Relaxed structures from a DFT study of these cases:
- bis(cyclopentadienyl)ruthenium adsorbed on amorphous SiO2 with 4.1 Si-CH3 per nm²
- the reaction RuCp2 → Ru(C5H5)* + C5H5* (opening one of the surface's Si-O bonds; RuCp2 = bis(cyclopentadienyl)ruthenium) on amorphous SiO2 with 4.1 Si-CH3 per nm²

They can include metastable forms and reference structures, such as a clean host or a free molecule. Learned potentials proposed many of the starting structures, and made any amorphous part.

A slab (C16H34O54RuSi29), relaxed in r2SCAN+rVV10 with the first 34 atoms held:
134
Lattice="12.0481 0 0 -0.1842 12.0409 0 0 0 32.5" pbc="T T F"
H 6.495 8.504 6
H 1.397 2.37 6.221
H 5.891 4.253 6.189
H 11.44 11.547 6.236
O 0.269 11.59 6.618
O 0.771 2.226 6.933
O 8.161 3.645 7.092
H 10.634 4.226 7.212
Si 6.606 3.958 7.436
Si 6.571 8.685 7.449
Si 0.771 0.764 7.654
O 7.192 10.182 7.744
H 2.94 4.14 7.884
Si 9.444 3.98 8.027
O 5.941 2.668 8.148
O 7.549 7.546 8.092
O 5.076 8.57 8.086
O 2.237 0.405 8.21
O 6.488 5.182 8.481
O 9.145 0.083 8.704
O 11.695 0.874 8.784
O 9.067 5.368 8.81
O 3.884 10.753 8.875
O 9.703 2.679 8.951
Si 7.654 6.183 8.968
Si 7.948 10.878 9
Si 3.326 0.06 9.346
Si 10.2 1.178 9.301
Si 4.285 9.267 9.312
O 8.806 9.659 9.647
O 2.968 8.441 9.835
O 6.863 11.426 10.101
O 5.329 9.28 10.562
O 2.308 11.819 10.685
Si 2.997 4.306 9.336
O 2.99 5.9 9.482
O 4.469 1.165 9.659
Si 5.356 2.518 9.666
O 4.366 3.744 9.986
O 1.779 3.63 10.172
O 7.328 6.46 10.524
Si 2.85 7.031 10.597
O 6.517 2.621 10.81
O 10.336 1.086 10.901
Si 9.225 9.486 11.203
O 1.423 6.814 11.343
O 10.704 10.052 11.437
O 11.715 3.267 11.591
O 4.149 7.031 11.584
Si 1.286 3.339 11.69
O 9.046 7.975 11.715
Si 7.105 11.455 11.711
O 9.021 3.142 11.816
Si 10.442 2.332 11.934
Si 4.985 8.399 11.917
Si 7.575 2.408 12.021
Si 7.707 7.089 11.96
Si 2.03 0.321 12.132
O 7.925 0.839 12.067
O 8.206 10.356 12.092
O 1.985 1.956 12.215
O 0.339 11.868 12.359
O 6.428 7.961 12.515
O 1.665 4.594 12.684
Si 11.46 10.617 12.746
O 5.887 11.217 12.746
Si 1.177 6.154 12.813
O 3.974 9.25 12.851
O 8.066 5.98 13.056
O 0.347 9.372 13.181
O 2.798 11.665 13.247
O 10.726 1.769 13.409
O 7.055 2.73 13.528
O 11.732 6.192 13.458
O 1.96 7.208 13.796
Si 3.389 10.31 13.933
O 10.411 11.193 13.863
H 10.407 4.314 14.199
H 8.924 3.45 14.296
Si 1.17 8.558 14.314
Si 6 11.195 14.407
Si 10.315 0.653 14.51
Si 8.569 5.845 14.611
H 8.313 10.339 14.645
C 9.476 4.246 14.763
H 7.098 9.083 14.808
O 6.205 0.68 14.921
O 8.756 0.984 14.868
Si 7.339 1.823 14.891
O 2.272 9.587 14.865
O 4.572 10.659 14.949
Si 11.316 6.663 15.006
O 9.723 6.971 14.966
C 7.333 10.119 15.059
H 6.276 5.462 15.376
O 0.058 8.059 15.37
H 6.748 7.142 15.602
H 0.367 0.718 15.748
C 7.095 6.11 15.693
H 9.716 3.973 15.789
H 11.927 4.423 15.949
C 11.358 0.799 16.015
H 7.383 10.212 16.148
C 11.917 5.46 16.279
C 7.068 2.789 16.431
H 6.1 3.289 16.359
H 9.917 9.348 16.384
H 11.206 1.755 16.519
H 0.889 5.742 16.547
H 11.128 -0.001 16.724
H 7.82 3.531 16.677
H 7.305 5.916 16.745
H 11.314 5.532 17.188
H 8.816 0.551 17.33
H 7.004 2.081 17.26
C 9.905 9.064 17.424
H 7.886 8.131 17.665
C 8.832 8.408 18.101
H -0.122 9.697 18.143
C 8.759 0.241 18.361
C 10.97 9.245 18.357
H 6.532 11.369 18.5
C 7.465 11.628 18.98
Ru 9.208 10.325 19.057
H 10.743 0.869 19.193
C 9.781 0.405 19.347
C 9.233 8.185 19.455
C 10.555 8.705 19.613
H 8.644 7.707 20.222
C 7.803 11.384 20.346
H 11.139 8.687 20.52
C 9.12 11.89 20.573
H 7.173 10.905 21.079
H 9.658 11.86 21.507

A slab (C16H34O54RuSi29), relaxed in r2SCAN+rVV10 with the first 34 atoms held:
134
Lattice="12.0481 0 0 -0.1842 12.0409 0 0 0 32.5" pbc="T T F"
H 6.495 8.504 6
H 1.397 2.37 6.221
H 5.891 4.253 6.189
H 11.44 11.547 6.236
O 0.269 11.59 6.618
O 0.771 2.226 6.933
O 8.161 3.645 7.092
H 10.634 4.226 7.212
Si 6.606 3.958 7.436
Si 6.571 8.685 7.449
Si 0.771 0.764 7.654
O 7.192 10.182 7.744
H 2.94 4.14 7.884
Si 9.444 3.98 8.027
O 5.941 2.668 8.148
O 7.549 7.546 8.092
O 5.076 8.57 8.086
O 2.237 0.405 8.21
O 6.488 5.182 8.481
O 9.145 0.083 8.704
O 11.695 0.874 8.784
O 9.067 5.368 8.81
O 3.884 10.753 8.875
O 9.703 2.679 8.951
Si 7.654 6.183 8.968
Si 7.948 10.878 9
Si 3.326 0.06 9.346
Si 10.2 1.178 9.301
Si 4.285 9.267 9.312
O 8.806 9.659 9.647
O 2.968 8.441 9.835
O 6.863 11.426 10.101
O 5.329 9.28 10.562
O 2.308 11.819 10.685
Si 2.992 4.306 9.337
O 2.98 5.9 9.484
O 4.469 1.166 9.662
Si 5.356 2.522 9.668
O 4.363 3.746 9.984
O 1.776 3.631 10.179
O 7.325 6.461 10.524
Si 2.847 7.032 10.599
O 6.514 2.639 10.816
O 10.329 1.084 10.903
Si 9.23 9.483 11.2
O 1.425 6.822 11.353
O 10.719 10.029 11.417
O 11.711 3.26 11.596
O 4.149 7.03 11.583
Si 1.281 3.342 11.698
O 9.038 7.976 11.719
Si 7.109 11.452 11.708
O 9.022 3.132 11.848
Si 10.445 2.32 11.949
Si 4.978 8.401 11.916
Si 7.566 2.412 12.032
Si 7.698 7.09 11.961
Si 2.031 0.326 12.129
O 7.907 0.844 12.056
O 8.225 10.369 12.091
O 1.986 1.96 12.223
O 0.339 11.869 12.337
O 6.421 7.966 12.515
O 1.647 4.599 12.692
Si 11.483 10.6 12.718
O 5.89 11.196 12.737
Si 1.165 6.16 12.819
O 3.957 9.251 12.842
O 8.048 5.979 13.058
O 0.395 9.37 13.14
O 2.792 11.671 13.253
O 10.757 1.748 13.42
O 11.707 6.221 13.436
O 7.04 2.718 13.545
O 1.947 7.199 13.82
O 10.438 11.158 13.843
Si 3.38 10.31 13.931
H 10.388 4.312 14.243
H 8.893 3.463 14.308
Si 1.167 8.563 14.313
Si 6.002 11.172 14.396
Si 10.315 0.607 14.486
Si 8.545 5.856 14.616
H 7.095 9.053 14.721
H 8.317 10.311 14.701
O 8.744 0.908 14.771
C 9.445 4.253 14.787
O 6.208 0.656 14.912
Si 7.361 1.781 14.883
O 2.268 9.591 14.874
O 4.572 10.645 14.941
Si 11.291 6.696 14.983
O 9.694 6.989 14.964
C 7.316 10.071 15.046
H 4.408 2.866 15.231
H 1.927 1.877 15.313
O 0.018 8.1 15.346
H 6.261 5.459 15.441
H 6.702 7.157 15.563
C 7.074 6.14 15.701
H 9.656 3.982 15.82
H 11.886 4.457 15.912
H 0.246 0.533 15.973
C 3.689 3.051 16.016
C 11.227 0.736 16.075
C 2.366 2.519 16.061
H 7.297 10.09 16.139
C 11.913 5.494 16.238
H 7.424 3.748 16.44
H 11.104 1.73 16.507
C 7.253 2.678 16.486
H 0.907 5.738 16.454
H 10.822 0.008 16.782
H 7.31 6.018 16.761
H 6.259 2.503 16.908
H 7.985 2.249 17.175
C 3.877 3.87 17.171
H 11.36 5.576 17.177
H 2.976 11.02 17.173
H 5.464 12.028 17.235
C 1.737 3.002 17.252
H 4.769 4.423 17.423
H 0.735 2.78 17.582
Ru 3.457 1.825 17.817
C 2.669 3.844 17.934
C 3.368 11.686 17.926
C 4.878 0.172 17.964
H 2.491 4.369 18.859
C 2.849 0.147 19.063
C 4.995 0.999 19.123
H 1.638 11.973 19.32
H 5.878 1.537 19.434
C 3.739 0.984 19.804
H 3.506 1.51 20.716

A slab (C16H34O54RuSi29), relaxed in r2SCAN+rVV10 with the first 34 atoms held:
134
Lattice="12.0481 0 0 -0.1842 12.0409 0 0 0 32.5" pbc="T T F"
H 6.495 8.504 6
H 1.397 2.37 6.221
H 5.891 4.253 6.189
H 11.44 11.547 6.236
O 0.269 11.59 6.618
O 0.771 2.226 6.933
O 8.161 3.645 7.092
H 10.634 4.226 7.212
Si 6.606 3.958 7.436
Si 6.571 8.685 7.449
Si 0.771 0.764 7.654
O 7.192 10.182 7.744
H 2.94 4.14 7.884
Si 9.444 3.98 8.027
O 5.941 2.668 8.148
O 7.549 7.546 8.092
O 5.076 8.57 8.086
O 2.237 0.405 8.21
O 6.488 5.182 8.481
O 9.145 0.083 8.704
O 11.695 0.874 8.784
O 9.067 5.368 8.81
O 3.884 10.753 8.875
O 9.703 2.679 8.951
Si 7.654 6.183 8.968
Si 7.948 10.878 9
Si 3.326 0.06 9.346
Si 10.2 1.178 9.301
Si 4.285 9.267 9.312
O 8.806 9.659 9.647
O 2.968 8.441 9.835
O 6.863 11.426 10.101
O 5.329 9.28 10.562
O 2.308 11.819 10.685
Si 2.998 4.306 9.335
O 2.996 5.9 9.478
O 4.469 1.164 9.659
Si 5.357 2.517 9.667
O 4.366 3.743 9.986
O 1.778 3.635 10.171
O 7.328 6.457 10.525
Si 2.852 7.031 10.593
O 6.513 2.622 10.816
O 10.332 1.084 10.901
Si 9.221 9.484 11.204
O 1.421 6.816 11.33
O 10.701 10.047 11.436
O 11.71 3.267 11.583
O 4.145 7.031 11.586
Si 1.28 3.341 11.687
O 9.043 7.973 11.716
Si 7.104 11.455 11.712
O 9.018 3.14 11.818
Si 10.44 2.33 11.933
Si 4.985 8.397 11.918
Si 7.572 2.407 12.027
Si 7.706 7.083 11.963
Si 2.023 0.324 12.128
O 7.922 0.839 12.066
O 8.202 10.355 12.094
O 1.981 1.959 12.214
O 0.33 11.874 12.343
O 6.426 7.957 12.514
O 1.65 4.599 12.683
Si 11.459 10.62 12.74
O 5.883 11.222 12.746
Si 1.161 6.16 12.797
O 3.975 9.25 12.853
O 8.067 5.977 13.06
O 0.36 9.383 13.173
O 2.782 11.661 13.247
O 10.734 1.768 13.406
O 11.71 6.214 13.423
O 7.058 2.725 13.539
O 1.941 7.206 13.792
Si 3.38 10.309 13.93
O 10.419 11.192 13.863
H 10.417 4.315 14.157
H 8.95 3.43 14.291
Si 1.159 8.562 14.314
Si 5.994 11.194 14.407
Si 10.32 0.65 14.504
Si 8.569 5.825 14.616
C 9.5 4.236 14.741
H 7.071 9.063 14.738
H 8.303 10.316 14.709
O 6.211 0.675 14.93
O 8.759 0.963 14.85
Si 7.352 1.81 14.896
O 2.273 9.576 14.87
O 4.558 10.673 14.947
Si 11.312 6.658 14.983
O 9.72 6.954 14.986
C 7.3 10.082 15.055
H 6.293 5.412 15.437
O 0.033 8.065 15.356
H 6.744 7.098 15.613
C 7.113 6.076 15.712
H 0.358 0.698 15.779
H 9.768 3.966 15.761
H 0.029 4.431 15.807
H 3.217 6.813 15.771
C 11.347 0.819 16.018
H 7.284 10.108 16.148
C 11.959 5.433 16.216
H 11.211 1.797 16.483
C 7.137 2.75 16.461
H 6.14 3.195 16.482
H 0.885 5.782 16.57
H 7.861 3.533 16.658
C 3.794 6.833 16.682
H 4.544 8.94 16.748
H 11.084 0.054 16.752
H 7.34 5.919 16.768
H 11.305 5.369 17.089
C 4.513 7.957 17.194
H 7.185 2.023 17.275
H 3.6 4.737 17.45
C 4.008 5.731 17.566
H 0.339 8.032 17.754
C 5.176 7.546 18.391
C 4.864 6.17 18.622
C 0.934 7.951 18.649
Ru 3.03 7.345 18.665
H 1.826 9.996 18.822
H 5.805 8.165 19.012
C 1.725 8.997 19.215
H 0.609 5.836 19.316
H 5.215 5.569 19.447
C 1.081 6.793 19.474
C 2.36 8.486 20.389
C 1.961 7.123 20.55
H 3.022 9.034 21.042
H 2.267 6.462 21.345

A slab (C16H34O54RuSi29), relaxed in r2SCAN+rVV10 with the first 34 atoms held:
134
Lattice="12.0481 0 0 -0.1842 12.0409 0 0 0 32.5" pbc="T T F"
H 6.495 8.504 6
H 1.397 2.37 6.221
H 5.891 4.253 6.189
H 11.44 11.547 6.236
O 0.269 11.59 6.618
O 0.771 2.226 6.933
O 8.161 3.645 7.092
H 10.634 4.226 7.212
Si 6.606 3.958 7.436
Si 6.571 8.685 7.449
Si 0.771 0.764 7.654
O 7.192 10.182 7.744
H 2.94 4.14 7.884
Si 9.444 3.98 8.027
O 5.941 2.668 8.148
O 7.549 7.546 8.092
O 5.076 8.57 8.086
O 2.237 0.405 8.21
O 6.488 5.182 8.481
O 9.145 0.083 8.704
O 11.695 0.874 8.784
O 9.067 5.368 8.81
O 3.884 10.753 8.875
O 9.703 2.679 8.951
Si 7.654 6.183 8.968
Si 7.948 10.878 9
Si 3.326 0.06 9.346
Si 10.2 1.178 9.301
Si 4.285 9.267 9.312
O 8.806 9.659 9.647
O 2.968 8.441 9.835
O 6.863 11.426 10.101
O 5.329 9.28 10.562
O 2.308 11.819 10.685
Si 2.992 4.306 9.337
O 2.983 5.9 9.483
O 4.47 1.166 9.662
Si 5.356 2.521 9.668
O 4.363 3.746 9.985
O 1.777 3.632 10.179
O 7.325 6.462 10.523
Si 2.849 7.032 10.599
O 6.514 2.64 10.816
O 10.328 1.081 10.902
Si 9.23 9.483 11.201
O 1.427 6.822 11.351
O 10.719 10.027 11.416
O 11.711 3.258 11.594
O 4.149 7.031 11.584
Si 1.281 3.342 11.697
O 9.038 7.976 11.72
Si 7.108 11.452 11.709
O 9.024 3.131 11.843
Si 10.446 2.317 11.947
Si 4.98 8.401 11.918
Si 7.567 2.414 12.031
Si 7.699 7.089 11.961
Si 2.029 0.325 12.129
O 7.904 0.845 12.058
O 8.225 10.37 12.091
O 1.985 1.959 12.223
O 0.337 11.868 12.336
O 6.423 7.965 12.516
O 1.644 4.599 12.693
Si 11.482 10.598 12.718
O 5.89 11.196 12.739
Si 1.165 6.161 12.817
O 3.961 9.251 12.847
O 8.05 5.975 13.055
O 0.395 9.37 13.141
O 2.789 11.669 13.253
O 10.758 1.742 13.416
O 11.706 6.227 13.429
O 7.046 2.727 13.544
O 1.946 7.198 13.82
O 10.436 11.155 13.842
Si 3.38 10.31 13.932
H 10.407 4.32 14.189
H 8.932 3.44 14.301
Si 1.166 8.562 14.314
Si 5.999 11.177 14.398
Si 10.314 0.604 14.485
Si 8.554 5.837 14.609
H 8.311 10.302 14.698
O 8.744 0.912 14.77
C 9.48 4.245 14.758
H 7.079 9.054 14.758
O 6.207 0.664 14.908
Si 7.362 1.786 14.88
O 2.268 9.588 14.875
O 4.568 10.654 14.943
Si 11.292 6.692 14.98
O 9.694 6.977 14.968
C 7.311 10.076 15.057
H 4.328 2.948 15.258
O 0.016 8.099 15.345
H 1.886 1.874 15.401
H 6.301 5.358 15.457
H 6.663 7.078 15.536
C 7.081 6.083 15.699
H 9.727 3.981 15.785
H 11.962 4.458 15.858
H 0.234 0.467 15.978
C 11.229 0.739 16.07
C 2.319 2.533 16.137
C 3.622 3.11 16.059
H 7.302 10.12 16.15
C 11.924 5.482 16.224
H 11.168 1.757 16.459
C 7.253 2.669 16.49
H 7.656 3.674 16.519
H 0.895 5.767 16.492
H 10.781 0.069 16.807
H 6.208 2.694 16.81
H 7.325 5.995 16.759
H 11.331 5.497 17.141
H 5.709 0.12 17.234
H 7.796 2.065 17.224
C 3.808 3.938 17.209
H 3.074 11.069 17.227
C 1.701 2.998 17.341
H 4.687 4.523 17.438
H 0.715 2.743 17.694
Ru 3.473 1.88 17.867
C 4.951 0.278 17.982
C 2.62 3.872 18
C 3.459 11.746 17.974
H 2.446 4.393 18.929
C 2.948 0.184 19.126
C 5.066 1.109 19.138
H 5.935 1.679 19.429
H 1.752 11.974 19.405
C 3.826 1.051 19.847
H 3.594 1.569 20.765

A slab (C16H34O54RuSi29), relaxed in r2SCAN+rVV10 with the first 34 atoms held:
134
Lattice="12.0481 0 0 -0.1842 12.0409 0 0 0 32.5" pbc="T T F"
H 6.495 8.504 6
H 1.397 2.37 6.221
H 5.891 4.253 6.189
H 11.44 11.547 6.236
O 0.269 11.59 6.618
O 0.771 2.226 6.933
O 8.161 3.645 7.092
H 10.634 4.226 7.212
Si 6.606 3.958 7.436
Si 6.571 8.685 7.449
Si 0.771 0.764 7.654
O 7.192 10.182 7.744
H 2.94 4.14 7.884
Si 9.444 3.98 8.027
O 5.941 2.668 8.148
O 7.549 7.546 8.092
O 5.076 8.57 8.086
O 2.237 0.405 8.21
O 6.488 5.182 8.481
O 9.145 0.083 8.704
O 11.695 0.874 8.784
O 9.067 5.368 8.81
O 3.884 10.753 8.875
O 9.703 2.679 8.951
Si 7.654 6.183 8.968
Si 7.948 10.878 9
Si 3.326 0.06 9.346
Si 10.2 1.178 9.301
Si 4.285 9.267 9.312
O 8.806 9.659 9.647
O 2.968 8.441 9.835
O 6.863 11.426 10.101
O 5.329 9.28 10.562
O 2.308 11.819 10.685
Si 2.997 4.306 9.336
O 2.99 5.9 9.481
O 4.469 1.164 9.659
Si 5.356 2.518 9.666
O 4.367 3.744 9.986
O 1.78 3.63 10.172
O 7.329 6.459 10.525
Si 2.85 7.031 10.596
O 6.517 2.621 10.808
O 10.336 1.086 10.901
Si 9.225 9.487 11.203
O 1.422 6.815 11.341
O 10.702 10.054 11.44
O 11.715 3.268 11.59
O 4.148 7.03 11.583
Si 1.286 3.339 11.69
O 9.047 7.975 11.714
Si 7.105 11.455 11.711
O 9.021 3.142 11.818
Si 10.443 2.332 11.935
Si 4.985 8.398 11.917
Si 7.575 2.407 12.02
Si 7.707 7.089 11.96
Si 2.03 0.321 12.132
O 7.926 0.839 12.065
O 8.203 10.355 12.093
O 1.984 1.956 12.216
O 0.34 11.867 12.361
O 6.428 7.96 12.514
O 1.664 4.595 12.684
Si 11.458 10.618 12.749
O 5.887 11.221 12.747
Si 1.176 6.155 12.811
O 3.975 9.25 12.851
O 8.068 5.983 13.057
O 0.343 9.371 13.186
O 2.799 11.664 13.247
O 10.73 1.771 13.41
O 7.049 2.728 13.526
O 11.73 6.195 13.454
O 1.959 7.207 13.795
Si 3.39 10.309 13.933
O 10.412 11.197 13.868
H 10.402 4.315 14.19
H 8.921 3.451 14.298
Si 1.17 8.556 14.316
Si 6.001 11.193 14.409
Si 10.315 0.657 14.511
Si 8.569 5.846 14.613
H 7.114 9.082 14.742
H 8.32 10.355 14.68
C 9.476 4.247 14.761
O 6.208 0.676 14.928
O 8.754 0.988 14.861
Si 7.336 1.825 14.891
O 2.272 9.586 14.865
O 4.573 10.658 14.949
Si 11.318 6.66 15.005
O 9.725 6.97 14.972
C 7.33 10.105 15.051
H 6.266 5.486 15.361
O 0.06 8.054 15.373
H 6.766 7.153 15.623
C 7.094 6.114 15.693
H 0.353 0.703 15.778
H 9.723 3.975 15.785
H 11.948 4.417 15.923
C 11.342 0.806 16.026
H 7.344 10.144 16.144
H 6.109 3.312 16.348
C 11.922 5.448 16.269
C 7.069 2.797 16.427
H 11.197 1.771 16.517
H 9.983 9.29 16.452
H 0.888 5.739 16.551
H 11.086 0.02 16.743
H 7.83 3.529 16.676
H 7.296 5.894 16.742
H 8.655 0.404 17.25
H 11.309 5.497 17.173
H 6.99 2.091 17.256
C 9.961 9.03 17.498
H 7.994 7.987 17.714
C 8.911 8.329 18.166
C 8.594 0.133 18.292
H -0.125 9.8 18.251
H 6.424 11.143 18.427
C 10.988 9.299 18.453
C 7.328 11.476 18.914
H 10.517 0.916 19.138
Ru 9.147 10.289 19.076
C 9.582 0.398 19.291
C 9.287 8.167 19.536
C 10.572 8.768 19.713
H 8.706 7.675 20.301
C 7.65 11.306 20.295
C 8.928 11.9 20.528
H 11.134 8.806 20.634
H 7.033 10.818 21.033
H 9.446 11.941 21.474

A slab (C16H34O54RuSi29), relaxed in r2SCAN+rVV10 with the first 34 atoms held:
134
Lattice="12.0481 0 0 -0.1842 12.0409 0 0 0 32.5" pbc="T T F"
H 6.495 8.504 6
H 1.397 2.37 6.221
H 5.891 4.253 6.189
H 11.44 11.547 6.236
O 0.269 11.59 6.618
O 0.771 2.226 6.933
O 8.161 3.645 7.092
H 10.634 4.226 7.212
Si 6.606 3.958 7.436
Si 6.571 8.685 7.449
Si 0.771 0.764 7.654
O 7.192 10.182 7.744
H 2.94 4.14 7.884
Si 9.444 3.98 8.027
O 5.941 2.668 8.148
O 7.549 7.546 8.092
O 5.076 8.57 8.086
O 2.237 0.405 8.21
O 6.488 5.182 8.481
O 9.145 0.083 8.704
O 11.695 0.874 8.784
O 9.067 5.368 8.81
O 3.884 10.753 8.875
O 9.703 2.679 8.951
Si 7.654 6.183 8.968
Si 7.948 10.878 9
Si 3.326 0.06 9.346
Si 10.2 1.178 9.301
Si 4.285 9.267 9.312
O 8.806 9.659 9.647
O 2.968 8.441 9.835
O 6.863 11.426 10.101
O 5.329 9.28 10.562
O 2.308 11.819 10.685
Si 2.992 4.307 9.338
O 2.984 5.901 9.484
O 4.47 1.165 9.662
Si 5.356 2.522 9.668
O 4.362 3.745 9.985
O 1.776 3.634 10.18
O 7.324 6.463 10.523
Si 2.85 7.032 10.599
O 6.514 2.642 10.816
O 10.327 1.08 10.903
Si 9.23 9.483 11.2
O 1.427 6.823 11.352
O 10.72 10.026 11.413
O 11.711 3.256 11.596
O 4.15 7.031 11.584
Si 1.28 3.342 11.699
O 9.038 7.976 11.721
Si 7.109 11.452 11.709
O 9.025 3.13 11.844
Si 10.446 2.315 11.949
Si 4.98 8.402 11.918
Si 7.567 2.414 12.031
Si 7.698 7.089 11.961
Si 2.029 0.326 12.128
O 7.901 0.845 12.059
O 8.227 10.372 12.09
O 1.987 1.961 12.223
O 0.336 11.872 12.333
O 6.423 7.966 12.517
O 1.641 4.6 12.694
Si 11.484 10.599 12.713
O 5.891 11.192 12.739
Si 1.162 6.163 12.817
O 3.959 9.251 12.847
O 8.048 5.972 13.051
O 0.403 9.374 13.132
O 2.788 11.669 13.253
O 10.758 1.74 13.418
O 11.701 6.232 13.426
O 7.047 2.729 13.545
O 1.943 7.198 13.822
O 10.437 11.152 13.838
Si 3.378 10.31 13.932
H 10.41 4.323 14.18
H 8.94 3.436 14.303
Si 1.164 8.565 14.311
Si 5.999 11.176 14.398
Si 10.312 0.599 14.484
Si 8.553 5.832 14.605
H 8.308 10.293 14.693
O 8.742 0.907 14.767
C 9.486 4.245 14.754
H 7.07 9.051 14.775
O 6.205 0.665 14.905
Si 7.362 1.785 14.879
O 2.267 9.589 14.876
O 4.567 10.653 14.943
Si 11.286 6.699 14.976
O 9.687 6.979 14.964
C 7.309 10.076 15.061
H 4.327 2.938 15.22
H 1.887 1.858 15.349
O 0.007 8.109 15.337
H 6.308 5.328 15.457
H 6.641 7.054 15.516
C 7.076 6.068 15.692
H 9.74 3.986 15.78
H 11.965 4.471 15.859
H 0.235 0.501 15.979
C 3.615 3.1 16.016
C 11.219 0.72 16.076
C 2.313 2.521 16.085
C 11.922 5.494 16.222
H 7.308 10.132 16.153
H 11.107 1.716 16.506
C 7.254 2.664 16.49
H 7.696 3.651 16.535
H 0.892 5.785 16.489
H 6.205 2.726 16.791
H 7.318 5.997 16.754
H 10.616 12.04 16.782
H 11.33 5.509 17.14
H 5.709 0.127 17.235
H 7.757 2.033 17.23
C 3.79 3.934 17.163
H 3.081 11.062 17.2
C 1.685 2.99 17.282
H 4.664 4.524 17.395
H 0.697 2.735 17.629
Ru 3.453 1.878 17.83
C 2.596 3.869 17.944
C 3.452 11.746 17.948
C 4.94 0.285 17.972
H 2.413 4.394 18.869
C 2.922 0.184 19.089
C 5.034 1.122 19.125
H 5.896 1.697 19.426
H 1.723 11.971 19.354
C 3.785 1.06 19.817
H 3.537 1.581 20.729

A slab (C6H24O54Si29), relaxed in r2SCAN+rVV10 with the first 34 atoms held:
113
Lattice="12.0481 0 0 -0.1842 12.0409 0 0 0 32.5" pbc="T T F"
H 6.495 8.504 6
H 1.397 2.37 6.221
H 5.891 4.253 6.189
H 11.44 11.547 6.236
O 0.269 11.59 6.618
O 0.771 2.226 6.933
O 8.161 3.645 7.092
H 10.634 4.226 7.212
Si 6.606 3.958 7.436
Si 6.571 8.685 7.449
Si 0.771 0.764 7.654
O 7.192 10.182 7.744
H 2.94 4.14 7.884
Si 9.444 3.98 8.027
O 5.941 2.668 8.148
O 7.549 7.546 8.092
O 5.076 8.57 8.086
O 2.237 0.405 8.21
O 6.488 5.182 8.481
O 9.145 0.083 8.704
O 11.695 0.874 8.784
O 9.067 5.368 8.81
O 3.884 10.753 8.875
O 9.703 2.679 8.951
Si 7.654 6.183 8.968
Si 7.948 10.878 9
Si 3.326 0.06 9.346
Si 10.2 1.178 9.301
Si 4.285 9.267 9.312
O 8.806 9.659 9.647
O 2.968 8.441 9.835
O 6.863 11.426 10.101
O 5.329 9.28 10.562
O 2.308 11.819 10.685
Si 2.996 4.305 9.335
O 2.988 5.899 9.477
O 4.468 1.165 9.659
Si 5.356 2.519 9.666
O 4.366 3.745 9.985
O 1.778 3.63 10.171
O 7.332 6.455 10.528
Si 2.85 7.03 10.593
O 6.513 2.624 10.813
O 10.332 1.086 10.901
Si 9.224 9.485 11.204
O 1.422 6.816 11.338
O 10.704 10.047 11.438
O 11.71 3.27 11.583
O 4.148 7.028 11.579
Si 1.281 3.339 11.688
O 9.044 7.975 11.717
Si 7.104 11.454 11.711
O 9.017 3.141 11.822
Si 10.44 2.333 11.933
Si 4.982 8.397 11.915
Si 7.57 2.408 12.026
Si 7.706 7.087 11.965
Si 2.028 0.32 12.132
O 7.919 0.84 12.066
O 8.206 10.358 12.093
O 1.976 1.955 12.215
O 0.34 11.859 12.357
O 6.424 7.958 12.514
O 1.655 4.595 12.683
Si 11.459 10.611 12.748
O 5.883 11.215 12.742
Si 1.17 6.157 12.806
O 3.968 9.246 12.847
O 8.064 5.991 13.074
O 0.336 9.361 13.192
O 2.797 11.664 13.247
O 10.736 1.772 13.407
O 11.72 6.206 13.44
O 7.05 2.725 13.536
O 1.952 7.203 13.798
Si 3.385 10.306 13.93
O 10.415 11.196 13.863
H 10.395 4.31 14.176
H 8.916 3.443 14.306
Si 1.164 8.552 14.324
Si 5.997 11.184 14.403
Si 10.318 0.653 14.503
Si 8.57 5.843 14.627
H 7.106 9.068 14.718
H 8.317 10.339 14.688
O 8.757 0.969 14.847
C 9.476 4.241 14.759
O 6.208 0.667 14.923
Si 7.344 1.805 14.89
O 2.269 9.583 14.864
O 4.569 10.651 14.945
Si 11.326 6.651 15.001
O 9.733 6.956 15.003
C 7.321 10.087 15.042
O 0.061 8.044 15.387
H 6.312 5.414 15.487
H 6.729 7.121 15.601
C 7.116 6.108 15.733
H 0.351 0.721 15.792
H 9.738 3.97 15.78
H 11.979 4.391 15.85
C 11.335 0.817 16.023
H 7.311 10.11 16.134
C -0.082 5.413 16.223
H 11.177 1.783 16.506
C 7.116 2.737 16.458
H 6.097 3.125 16.495
H 0.943 5.696 16.472
H 7.803 3.556 16.643
H 11.081 0.034 16.74
H 7.37 5.984 16.787
H 11.39 5.434 17.151
H 7.215 2.013 17.272
